DFT results

When AgCo8S8 (Fm-3m, no. 225) is calculated with PBEsol, the crystal density is 5.62 g/cm³ and the density of states at the Fermi energy is 0.74 per eV per atom.